Calculated properties

DD-PBE0 on HSE06 geometries gives N on O's site next to Y on Zr's site in monoclinic ZrO2 (space group P21/c) (charge +3, spin 1/2, on the O site with 3 Zr at a mean 2.09 Å, about C1 symmetry, nucleus: Zr with 7 O at 2.02 to 2.35 Å, 3.15 Å from the atom with the most spin) a quadrupole coupling eQVzz/h of ⁹¹Zr of -38.1 MHz and a net spin on the atom (in its Voronoi cell) of 0.010 electrons.